First-principles data

| compound | space group | case | theory | lowest zone-center optical phonon frequency (negative if imaginary) [cm⁻¹] |
|---|---|---|---|---|
| trigonal GaSc<sub>2</sub>N<sub>3</sub> | P-3m1, No. 164 | -0.75% biaxial strain in the (0001) plane | PBE | 111.4 |